DFT results

fluorite-type cobalt disilicide, Ti_Co, on 1 of 8 sublattice sites
functional: mBEEF
density of states within about 0.4 eV of the Fermi level: 0.285 states/eV per atom

Cs4HF3 (space group Pm-3m), O substituting for F, 1 in 12
functional: DD-RSH-CAM
remark: doubtful
theoretical widest gap near the Fermi level: 4.641 eV

Au₃Cu₂Pd₃ (space group Amm2, No. 38)
functional: rSCAN
density of states within about 0.4 eV of the Fermi level: 0.469 states/eV per atom

PdIn2 (space group Fm-3m)
functional: r2SCAN+D3(BJ)
volume: 21.4 Å³ per atom